DFT results

[HSE06 + transition-state theory with r2SCAN prefactors] missing oxygen atom in an amorphous InGaZnO4 network quenched at 3 K/ps, 168-atom cell, configuration 1 (remark: a learned potential made the glass; not checked against measurements; the highest saddle's energy is only estimated): log₁₀ D_eff (cm² s⁻¹) at 100 °C, accounting for trapping in charge state 0, with the Fermi level at the conduction-band minimum = -21.7, log₁₀ D_eff (cm² s⁻¹) at 200 °C, accounting for trapping in charge state 0, with the Fermi level at the conduction-band minimum = -17.2, log₁₀ D_eff (cm² s⁻¹) at 300 °C, accounting for trapping in charge state 0, with the Fermi level at the conduction-band minimum = -14.2, log₁₀ D_eff (cm² s⁻¹) at 400 °C, accounting for trapping in charge state 0, with the Fermi level at the conduction-band minimum = -12.2